{"formula": "orthorhombic YRhSi₂", "sg": "Cmcm, no. 63", "xc": "isotropic Eliashberg theory in PBEsol", "superconducting temperature by isotropic Eliashberg theory [K]": 3.4}
{"formula": "trigonal RbLa₂PaO₆", "sg": "P3̄m1, no. 164", "case": "temperature: 300", "xc": "r2SCAN meta-GGA", "share of the heat-carrying phonons' scattering that is by four-phonon collisions at 300 K by the Boltzmann equation in r2SCAN [%]": 10, "free path beyond which half of the heat is carried at 300 K by the Boltzmann equation in r2SCAN [nm]": 13.6}